DFT results

At the HSE level, an interstitial tungsten atom in monoclinic HfO2 (charge -1, spin 1/2, about C1 symmetry, nucleus: O with 4 Hf at 2.15 to 2.26 Å, 3.03 Å from the atom with the most spin) shows a smallest-magnitude principal value of the ¹⁷O hyperfine tensor of -36.8 MHz, an intermediate-magnitude principal value of the ¹⁷O hyperfine tensor of -36.8 MHz, an oxygen-17 hyperfine interaction tensor eigenvalue farthest from zero of -56.6 MHz and a core-polarization contribution to the ¹⁷O isotropic hyperfine coupling constant of 4.76 MHz.
According to HSE, a defect pair of an arsenic dopant on a silicon site and a fluorine dopant on an oxygen site in low quartz (SiO2) (charge -1, spin 1/2, about C1 symmetry, nucleus: O with 1 Si at 1.60 Å and 1 As at 1.83 Å, 1.83 Å from the atom with the most spin) (remark: this charge is never the stable one) has a smallest-magnitude principal value of the ¹⁷O hyperfine tensor of 3.30 MHz, an intermediate-magnitude principal value of the ¹⁷O hyperfine tensor of 4.15 MHz, an oxygen-17 hyperfine interaction tensor eigenvalue farthest from zero of -17.5 MHz and a core-polarization contribution to the ¹⁷O isotropic hyperfine coupling constant of 4.86 MHz.
According to HSE, a defect pair of a chlorine dopant on an oxygen site and a vacancy on the aluminum sublattice in α-Al2O3 (charge +1, spin 1/2, about C1 symmetry, nucleus: O with 4 Al at 1.87 to 2.00 Å, 2.33 Å from the atom with the most spin) (remark: the ground state is unsure) has a smallest-magnitude principal value of the ¹⁷O hyperfine tensor of -3.29 MHz, an intermediate-magnitude principal value of the ¹⁷O hyperfine tensor of -3.35 MHz, an oxygen-17 hyperfine interaction tensor eigenvalue farthest from zero of -38.5 MHz and a core-polarization contribution to the ¹⁷O isotropic hyperfine coupling constant of 9.39 MHz.
According to HSE, Hf on In's site next to interstitial O in InGaZnO4 (space group P2/m) (Ga and Zn ordered in rows, charge +2, spin 1/2, on the In site with 6 O at a mean 2.19 Å, about Cs symmetry, nucleus: O with 1 Zn at 2.03 Å, 1 Hf at 2.17 Å and 2 In at 2.17 to 2.19 Å, 2.67 Å from the atom with the most spin, mean of 2 alike) has a smallest-magnitude principal value of the ¹⁷O hyperfine tensor of -1.19 MHz, an intermediate-magnitude principal value of the ¹⁷O hyperfine tensor of -1.19 MHz, an oxygen-17 hyperfine interaction tensor eigenvalue farthest from zero of -10.2 MHz and a core-polarization contribution to the ¹⁷O isotropic hyperfine coupling constant of 2.31 MHz.
At the HSE level, a defect pair of an oxygen self-interstitial and an oxygen self-interstitial in ordered Hf0.5Zr0.5O2 (space group Pc, no. 7) (polar orthorhombic phase, Hf and Zr in alternate (001) planes, charge -1, spin 1/2, about C1 symmetry, nucleus: O with 1 Zr at 2.06 Å and 2 Hf at 2.07 to 2.18 Å, 2.55 Å from the atom with the most spin) (remark: this charge is never the stable one) shows a smallest-magnitude principal value of the ¹⁷O hyperfine tensor of -0.57 MHz, an intermediate-magnitude principal value of the ¹⁷O hyperfine tensor of -0.65 MHz, an oxygen-17 hyperfine interaction tensor eigenvalue farthest from zero of -14.3 MHz and a core-polarization contribution to the ¹⁷O isotropic hyperfine coupling constant of 3.64 MHz.
According to HSE, Fe on Zr's site in monoclinic ZrO2 (space group P21/c) (charge +2, spin 3, about C1 symmetry, nucleus: O with 1 Fe at 2.06 Å and 3 Zr at 2.12 to 2.24 Å, 2.06 Å from the atom with the most spin) has a smallest-magnitude principal value of the ¹⁷O hyperfine tensor of -8.55 MHz, an intermediate-magnitude principal value of the ¹⁷O hyperfine tensor of -8.61 MHz, an oxygen-17 hyperfine interaction tensor eigenvalue farthest from zero of -17.1 MHz and a core-polarization contribution to the ¹⁷O isotropic hyperfine coupling constant of 2.60 MHz.
According to HSE, a magnesium–oxygen divacancy in MgO (space group Fm-3m, no. 225) (charge -1, spin 1/2, about C4v symmetry, nucleus: O with 6 Mg at 2.09 to 2.14 Å, 2.09 Å from the atom with the most spin, mean of 4 alike) has a smallest-magnitude principal value of the ¹⁷O hyperfine tensor of -18.5 MHz, an intermediate-magnitude principal value of the ¹⁷O hyperfine tensor of -18.5 MHz, an oxygen-17 hyperfine interaction tensor eigenvalue farthest from zero of -29.2 MHz and a core-polarization contribution to the ¹⁷O isotropic hyperfine coupling constant of 2.49 MHz.
At the HSE level, a defect pair of a magnesium dopant on a gallium site and a vacancy on the oxygen sublattice in monoclinic Ga2O3 (charge 0, spin 1/2, on the O site with 3 Ga at a mean 1.91 Å and the Ga site with 6 O at a mean 2.00 Å, about C1 symmetry, nucleus: O with 3 Ga at 1.84 to 1.95 Å, 1.85 Å from the atom with the most spin) (remark: this charge is never the stable one) shows a smallest-magnitude principal value of the ¹⁷O hyperfine tensor of -40.1 MHz, an intermediate-magnitude principal value of the ¹⁷O hyperfine tensor of -40.8 MHz, an oxygen-17 hyperfine interaction tensor eigenvalue farthest from zero of -71.8 MHz and a core-polarization contribution to the ¹⁷O isotropic hyperfine coupling constant of 7.72 MHz.